Calculated properties

r2SCAN predicts that Ir3Rb2S6 (C2/m) has a formation energy of -0.76 eV/atom. r2SCAN predicts that freieslebenite AgPbS3Sb has a formation energy of -0.35 eV/atom. r2SCAN+rVV10 gives Hf2Sb3Te (Cm) a formation energy of -0.60 eV/atom. r2SCAN+rVV10 predicts that Ba2BiSbTe5 (Cmc21) has a formation energy of -1.00 eV/atom. r2SCAN predicts that AlGaMg2Zr2 (P-6m2) has a formation energy of -0.31 eV/atom. r2SCAN predicts that CoMgSi (Pnma) has a formation energy of -0.31 eV/atom. r2SCAN+rVV10 predicts that C12H12Br2MnN4O2 (C2/c) has a formation energy of -0.16 eV/atom. r2SCAN gives AgH3KRb (P21/m) a formation energy of -0.14 eV/atom.